First-principles data

According to SevenNet-0 (machine-learned potential), cadmium oxide (Pm-3m) has an E_form of -0.63 eV atom⁻¹. Measurements on CdO (cubic, Fm-3m) find a formation enthalpy of -258.4 kJ/mol (298 K).
At the PET-MAD-S 1.6 (machine-learned potential) level, Mg2GaSn (I4/mmm) shows a K_0 of 48 GPa.
According to GFN1-xTB (tight binding), In4GaAlP6 (P3m1) has a mean atomic volume of 24.7 Å³/atom.
At the PBEsol level, Cs4Ca4SbPAs2 (I4mm) shows a K_0 of 21 GPa.